Crystal	System	Method	Remark	Thermochemical threshold Eth(0 K) [eV]
gas-phase dissociative ionization e⁻ + InMe2(OSiMe3) → InMe2⁺ + OSiMe3 + 2 e⁻	-	ωB97M-V//ωB97X-D3(BJ)	not checked against measurements	10.03
the gas-phase dissociative ionization e⁻ + BCl2(StBu) → BCl(StBu) + Cl⁺ + 2 e⁻	-	B2GP-PLYP-D3(BJ)//ωB97X-D3(BJ)	not checked against measurements	17.76
Cl⁺ fragment ion production via e⁻ + InFCl → InF + Cl⁺ + 2e⁻ in the gas phase	-	PBE0-D3(BJ)//ωB97X-D3(BJ)	not checked against measurements	14.78
gas-phase dissociative ionization e⁻ + AlMe(AsH3) → AlMe⁺ + AsH3 + 2 e⁻	-	r2SCAN-D4//ωB97X-D3(BJ)	not checked against measurements	7.66
gas-phase dissociative ionization e⁻ + SnMe3(SiCl3) → SnMe3 + SiCl3⁺ + 2 e⁻	-	B2GP-PLYP-D3(BJ)//ωB97X-D3(BJ)	not checked against measurements	10.91
gas-phase dissociative ionization e⁻ + Ta(O)Me → TaMe⁺ + O + 2 e⁻	-	ωB97M-V//ωB97X-D3(BJ)	not checked against measurements; spin-contaminated	14.81
gas-phase ion-pair formation e⁻ + Se(NH2)(OiPr) → Se(NH2)⁻ + OiPr⁺ (rearranged) + e⁻	-	PBE0-D3(BJ)//ωB97X-D3(BJ)	not checked against measurements	6.56
gas-phase dissociative ionization e⁻ + InCl2(NEt2) → InCl2⁺ + NEt2 + 2 e⁻	-	r2SCAN-D4//ωB97X-D3(BJ)	not checked against measurements	10.33
gas-phase ion-pair formation e⁻ + Me2O → OCH3⁺ (rearranged) + CH3⁻ + e⁻	parent molecule: dimethyl ether	CCSD(T)//ωB97X-D3(BJ)	not checked against measurements	10.61
gas-phase dissociative ionization e⁻ + GaCl(OEt) → Ga(OEt) + Cl⁺ + 2 e⁻	-	ωB97M-V//ωB97X-D3(BJ)	not checked against measurements	15.09
the gas-phase dissociative ionization e⁻ + RhBr(CO)3 → RhBr(CO)2 + CO⁺ + 2 e⁻	-	CCSD(T)//ωB97X-D3(BJ)	not checked against measurements	15.37
gas-phase dissociative ionization e⁻ + MoCl4(NCMe) → MoCl3(NCMe)⁺ + Cl + 2 e⁻	NCMe: acetonitrile	ωB97M-V//ωB97X-D3(BJ)	not checked against measurements	10.39
gas-phase dissociative electron attachment e⁻ + Mn(MeCp)(CO) → Mn(MeCp)⁻ + CO	-	B2GP-PLYP-D3(BJ)//ωB97X-D3(BJ)	not checked against measurements; spin-contaminated	-0.42
the gas-phase dissociative ionization e⁻ + AlF(OH) → Al(OH)⁺ + F + 2 e⁻	-	PBE0-D3(BJ)//ωB97X-D3(BJ)	not checked against measurements	13.49
DEA reaction of an isolated In(SiH3) molecule yielding In⁻ and neutral SiH3	-	B2GP-PLYP-D3(BJ)//ωB97X-D3(BJ)	not checked against measurements; an atom's spin-orbit lowering may be too small	1.84
gas-phase DI channel e⁻ + MoO2F2 → 2e⁻ + MoOF2⁺ + O	-	ωB97M-V//ωB97X-D3(BJ)	not checked against measurements	15.68
the gas-phase dissociative ionization e⁻ + Mo(PF3)5 → Mo(PF3)4 + PF3⁺ + 2 e⁻	-	PBE0-D3(BJ)//ωB97X-D3(BJ)	not checked against measurements	12.93
dissociative attachment process e + Ti(GeH3)Cl3 → Cl⁻ + Ti(GeH3)Cl2 in the gas phase	-	PBE0-D3(BJ)//ωB97X-D3(BJ)	not checked against measurements	0.66
the gas-phase dissociative ionization e⁻ + GeF3I → GeF3 + I⁺ + 2 e⁻	-	B2GP-PLYP-D3(BJ)//ωB97X-D3(BJ)	not checked against measurements	13.04
gas-phase dissociative ionization e⁻ + BCl(NMe2) → B(NMe2)⁺ + Cl + 2 e⁻	-	r2SCAN-D4//ωB97X-D3(BJ)	not checked against measurements	12.16
gas-phase dissociative electron attachment e⁻ + ZnCl(OiPr) → Zn(OiPr) + Cl⁻	-	CCSD(T)//ωB97X-D3(BJ)	not checked against measurements	1.02
gas-phase ion-pair formation e⁻ + AlF3(PMe3) → AlF2(PMe3)⁺ + F⁻ + e⁻	-	ωB97M-V//ωB97X-D3(BJ)	not checked against measurements	9.29
dissociative attachment process e + MnI(CO)5 → I⁻ + Mn(CO)5 in the gas phase	-	r2SCAN-D4//ωB97X-D3(BJ)	not checked against measurements	-0.83
gas-phase dissociative electron attachment e⁻ + Se(SMe)2 → Se(SMe) + SMe⁻	-	B2GP-PLYP-D3(BJ)//ωB97X-D3(BJ)	not checked against measurements	0.35